First-principles data

Formula & Case & Theory & Remark & log10(k$_{des}$/s⁻¹) at 200 °C & log10(k$_{des}$/s⁻¹) at 300 °C & log10(k$_{des}$/s⁻¹) at 400 °C \\
\hline
Ru(cymene)(chd) adsorbed on Ru(10-11) & chd: 1,3-cyclohexadiene, cymene: p-cymene & detailed balance with unit sticking on rev-vdW-DF2 & this method missed its lab check on binding energies & -2.9 & 0.8 & 3.4 \\
WBr5 on the (110) surface of tungsten & - & detailed balance with unit sticking on rev-vdW-DF2 & this method missed its lab check on binding energies; some starts fell apart, so it may be short-lived & -46.5 & -35.2 & -27.4 \\
SiHCl$_3$ on Si/Ti-terminated Ti$_5$Si$_3$(0001) & - & detailed balance with unit sticking on RPBE//rev-vdW-DF2 & the same calculation in rev-vdW-DF2 missed its lab check on binding energies; its magnetic state may differ from rev-vdW-DF2's; the program warned about an electronic state & 2.5 & 4.9 & 6.6 \\
adsorbed HCHO on Ir(211) & - & detailed balance with unit sticking on rev-vdW-DF2 & this method missed its lab check on binding energies & -1.4 & 1.7 & 3.9 \\
cyclo[CH2CH2CH2CH2CH2CH2] adsorbed on Mo(321) & - & detailed balance with unit sticking on rev-vdW-DF2 & this method missed its lab check on binding energies & 8.6 & 9.8 & 10.6 \\
CH3C(O)NCH2 adsorbed on Rh(111) & - & detailed balance with unit sticking on r²SCAN+rVV10//rev-vdW-DF2 & the same calculation in rev-vdW-DF2 missed its lab check on binding energies; the slab's lower magnetic state isn't used & -10.6 & -5.5 & -1.8 \\
MoOCl$_3$/MoSi$_2$(10$\bar{1}$1) (hexagonal phase, Si termination) & - & detailed balance with unit sticking on r²SCAN+rVV10//rev-vdW-DF2 & the same calculation in rev-vdW-DF2 missed its lab check on binding energies; some starts fell apart, so it may be short-lived & -14.5 & -8.6 & -4.5 \\
C$_2$H$_2$ adspecies on the Si termination of NbSi$_2$(10$\bar{1}$2) & - & detailed balance with unit sticking on RPBE//rev-vdW-DF2 & the same calculation in rev-vdW-DF2 missed its lab check on binding energies & -4.2 & -0.5 & 2.1 \\
CH$_2$NH on δ-Ni$_2$Si(100), Ni-terminated, in the b < a < c axis setting & - & detailed balance with unit sticking on RPBE//rev-vdW-DF2 & the same calculation in rev-vdW-DF2 missed its lab check on binding energies & 9.9 & 11.2 & 12.1 \\
O$_2$ adsorbed at the Si-terminated (011) face of MnP-structured RhSi, with axes b < a < c & - & detailed balance with unit sticking on rev-vdW-DF2 & this method missed its lab check on binding energies & -6.7 & -2.7 & 0.1 \\
adsorbed ZnI$_2$ on Cu(111) & - & detailed balance with unit sticking on rev-vdW-DF2 & this method missed its lab check on binding energies; an adsorbate has partly split; close to its periodic image, so may depend on the cell's size; some starts fell apart, so it may be short-lived & -4.0 & -0.6 & 1.7 \\
SiH$_2$Cl$_2$ adspecies on the Si termination of TaSi$_2$(10$\bar{1}$2) & - & detailed balance with unit sticking on rev-vdW-DF2 & this method missed its lab check on binding energies; some starts fell apart, so it may be short-lived & 7.8 & 9.4 & 10.4 \\
SiH$_3$Cl adspecies on the Si termination of Mo$_5$Si$_3$(110) & - & detailed balance with unit sticking on r²SCAN+rVV10//rev-vdW-DF2 & the same calculation in rev-vdW-DF2 missed its lab check on binding energies & 1.5 & 4.0 & 5.8 \\
SiFI3 adsorbed on Si-terminated Mo3Si(110) & - & detailed balance with unit sticking on optB88-vdW//rev-vdW-DF2 & the same calculation in rev-vdW-DF2 missed its lab check on binding energies; some starts fell apart, so it may be short-lived & -7.0 & -2.8 & 0.1 \\
cyclo[C(CH$_3$)(SiI$_3$)CHCHCHCH] on Si-terminated PtSi(011) (axes b < a < c) & - & detailed balance with unit sticking on r²SCAN+rVV10//rev-vdW-DF2 & the same calculation in rev-vdW-DF2 missed its lab check on binding energies & -3.6 & 0.5 & 3.3 \\
Al(N(CH3)2)2(dmap) adsorbed on Al/Ni-terminated NiAl(110) & dmap: 1-dimethylamino-2-propoxide & detailed balance with unit sticking on rev-vdW-DF2 & this method missed its lab check on binding energies & -4.9 & -0.4 & 2.7 \\
CH$_3$C(CH$_2$)NH$_2$ adsorbate on the aluminum-terminated (001) face of θ-CuAl$_2$ & - & detailed balance with unit sticking on r²SCAN+rVV10//rev-vdW-DF2 & the same calculation in rev-vdW-DF2 missed its lab check on binding energies & -2.9 & 0.9 & 3.5 \\
CH$_3$NCH$_2$ adsorbed on the N termination of epsilon-TaN(10$\bar{1}$1) & - & detailed balance with unit sticking on r²SCAN+rVV10//rev-vdW-DF2 & the same calculation in rev-vdW-DF2 missed its lab check on binding energies & -19.5 & -13.0 & -8.4 \\
CoCp(CO)2 adsorbed on Al/Co-terminated CoAl(110) & - & detailed balance with unit sticking on rev-vdW-DF2 & this method missed its lab check on binding energies; the program warned about an electronic state & -11.8 & -6.5 & -2.9 \\
AlH$_2$(CH$_3$O) adspecies on the Al termination of Al$_3$Ta(110) & - & detailed balance with unit sticking on r²SCAN+rVV10//rev-vdW-DF2 & the same calculation in rev-vdW-DF2 missed its lab check on binding energies & -11.1 & -6.1 & -2.6 \\
CO on Ni/Si-terminated NiSi(111) & - & detailed balance with unit sticking on rev-vdW-DF2 & this method missed its lab check on binding energies & 5.8 & 7.6 & 8.7 \\
Al(CH3)2Cl adsorbed on Al/Ir-terminated IrAl(110) & - & detailed balance with unit sticking on optB88-vdW//rev-vdW-DF2 & the same calculation in rev-vdW-DF2 missed its lab check on binding energies & -0.6 & 2.7 & 4.9 \\
SiCl$_3$CH$_2$CHCH$_2$ adspecies on the Si termination of NiSi$_2$(111) & - & detailed balance with unit sticking on r²SCAN+rVV10//rev-vdW-DF2 & the same calculation in rev-vdW-DF2 missed its lab check on binding energies & 5.8 & 8.1 & 9.7 \\
CH$_3$NCH$_2$ on the Si-terminated (021) facet of TiSi$_2$ in the C49 structure (axis convention a < c < b) & - & detailed balance with unit sticking on optB88-vdW//rev-vdW-DF2 & the same calculation in rev-vdW-DF2 missed its lab check on binding energies & 1.1 & 4.0 & 6.1 \\
EtCpH adsorbed on the Co(0001) surface & EtCpH: 1-ethylcyclopentadiene & detailed balance with unit sticking on rev-vdW-DF2 & this method missed its lab check on binding energies & -0.2 & 3.0 & 5.3 \\
SiClF3 adsorbed on Si-terminated ZrSi2(021) (axes c < a < b) & - & detailed balance with unit sticking on r²SCAN+rVV10//rev-vdW-DF2 & the same calculation in rev-vdW-DF2 missed its lab check on binding energies & 13.2 & 13.5 & 13.7 \\
C$_2$H$_2$/γ-TiAl(110) (Al-terminated) & - & detailed balance with unit sticking on optB88-vdW//rev-vdW-DF2 & the same calculation in rev-vdW-DF2 missed its lab check on binding energies & -10.3 & -5.6 & -2.2 \\
iPr-dad adsorbed on Co/Si-terminated CoSi(100) & iPr-dad: 1,4-diisopropyl-1,4-diazabutadiene & detailed balance with unit sticking on rev-vdW-DF2 & this method missed its lab check on binding energies & -9.3 & -4.2 & -0.6 \\
Al(CH3)ClF adsorbed on Al/Rh-terminated RhAl(110) & - & detailed balance with unit sticking on r²SCAN+rVV10//rev-vdW-DF2 & the same calculation in rev-vdW-DF2 missed its lab check on binding energies; some starts fell apart, so it may be short-lived & -4.5 & -0.7 & 1.9 \\